| compound | space group | functional | average volume per atom [A^3/atom] |
|---|---|---|---|
| Rh4CaKAs4 | Cmmm, no. 65 | r²SCAN | 19.7 |